[r2SCAN] monoclinic NdCrO4Cl (C2/m): NN Cr–O separation = 1.61 Å, NN Nd–O separation = 2.42 Å, NN Nd–Cl separation = 2.79 Å